DFT results

| Crystal | Space group | System | Functional | Average strain perpendicular to the loading direction [%] |
|---|---|---|---|---|
| tetrataenite (FeNi) | - | +2.25% uniaxial strain along [110] | DFT-PBEsol | -0.799 |
| IrNb | P4/mmm | -1% uniaxial strain along [001] | DFT-r2SCAN | 0.328 |